## ZrO2, polar orthorhombic Pca21 structure, O sublattice 1.56% vacant with no charge compensation, (001) film at +2% biaxial strain, Zr32O63 cell
PBEsol results
remark: not checked against measurements
calculated band gap (counting any defect levels): 1.27 eV

## Ru(0001)-(2×2) with 0.25 ML of O in hcp sites, surface Ru atom (bonded to O and 9 Ru, and to 2 O of the adsorbate; 1.0 Å below the adsorbate-free surface's top heavy atom) beside reacted RuO4 (split into O2Ru (on Ru) and 2 × O (on Ru)), coverage 0.99 per nm²
r2SCAN ΔSCF on r2SCAN+rVV10 geometries results
remark: its lab check passed, but had no case like this; other products may be lower
core-level Ru 3d5/2 binding energy (from the Fermi level, calibrated to one measured line): 280.59 eV
core-level Ru 3d5/2 binding-energy shift (relative to the substrate's own line): 0.59 eV
initial-state part of the Ru 3d5/2 shift (relative to the substrate's own line): 0.69 eV
final-state (screening) part of the Ru 3d5/2 shift (relative to the substrate's own line): -0.10 eV